DFT results

With r2SCAN+rVV10, we obtain for triclinic SmHgW2O8 in P-1 a formation energy from the elements of -2.47 eV per atom.
With an optimally tuned hybrid with spin-orbit coupling, we obtain for triclinic SrHg3B4O10 in P1 a theoretical Eg of 4.94 eV.
With r²SCAN, we obtain for orthorhombic SrTi2O5 in Cmmm an optical permittivity ε_opt of 6.10, a wavenumber of the lowest optical phonon at the Γ point of -248 cm^-1 and a highest zone-centre vibrational frequency including the LO shift of 837 cm^-1.
With r2SCAN+U, we obtain for Hg-1234 (Ba2Ca3Cu4HgO10) an average volume per atom of 14.3 Å³ per atom.
Calculations on CaAlB3O7 in P3m1 with r²SCAN yield a formation energy from the elements of -2.72 eV per atom.
Measurements on BaTi2O5 (C2) find a density of 5.2 g/cm³ (monoclinic, single crystal). With r²SCAN, we obtain for monoclinic barium dititanate (BaTi2O5) in C2 a crystallographic density Dx of 5.09 g cm⁻³, an energy relative to competing phases of 5 meV atom⁻¹ and an atomisation energy per atom of 6.59 eV per atom.
With r²SCAN, we obtain for trigonal Li2Zr3N4 in P-3m1 a bulk modulus of 173 GPa.
Calculations on SrLaO2(O2) in Cm with HSE yield a highest Γ-point phonon frequency without LO–TO splitting (HSE06) of 1276 cm^-1, a dS/dΩ of the strongest Raman line with ω > 50 cm⁻¹ (HSE06) of 256.3 10⁻⁹ per cm and steradian, a total Raman scattering efficiency above 50 cm⁻¹ (HSE06, LO modes excluded) of 919.3 10⁻⁹ per cm and steradian, a fraction of the total integrated Raman intensity in the strongest peak (HSE06) of 28 % and a dominant Raman peak frequency from the HSE06 hybrid functional of 1276 cm^-1.